Simulation summary

PET-MAD-S 1.6 (machine-learned potential) gives the (1 1 0) face of Nb-Rh-Au compound NbRhAu (space group #107) (4.7 Å thin film) a specific surface energy of 1.76 J m-2.

v2-sregTM gives the (100) surface of Ca2Pd2Bi (space group P4/mbm) (11.6 Å film) (remark: doubtful) a density of states within about 0.2 eV of the Fermi energy of 0.428 states/eV per atom.